Compound	Case	Functional	Remark	Nuclear quadrupole coupling constant C_Q of ¹⁷O [MHz]	EFG asymmetry parameter η
low-density amorphous InGaZnO4 (5.24 g/cm³)	O atom (bonded to 1 In, 1 Ga and 1 Zn; 3.01 Å from the defect) at an O vacancy holding two H (charge 0; as two H on metals; the missing O was bonded to 2 In and 1 Ga; nearest metals Ga at 1.8 Å, In at 2.3 Å, In at 2.4 Å, Ga at 3.2 Å and Ga at 3.4 Å)	r²SCAN	such values missed their lab check; a learned potential made the glass	5.46	0.19